DFT results

1. Ga vacancy-H complex in the near-interface region of Al₂O₃ on (0001) GaN, at a depth of 0.8 Å in GaN, measured from interface 1 between its Ga face (0001) and Al₂O₃: r²SCAN (remark: one site in one model; not checked against measurements) H trapping energy relative to the H interstitial 5.1 Å into GaN (positive = bound), E_F at the gap center of GaN 3.51 eV